Calculated properties

migration of CH$_{3}$CH(CH$_{2}$)CH$_{3}$ from adsorbed Al(CH$_{3}$CH(CH$_{2}$)CH$_{3}$)(acac) onto the Al/Ir-terminated IrAl(110) surface to leave adsorbed Al(acac), acac: acetylacetonate
functional: RPBE//rev-vdW-DF2
forward activation barrier from the adsorbed reactant: 0.13 eV

the reaction IrCl(CO)2* → IrCl(CO)* + CO* on Si-terminated IrSi(011) (axes b < a < c)
functional: RPBE//rev-vdW-DF2
forward activation barrier from the adsorbed reactant: 0.77 eV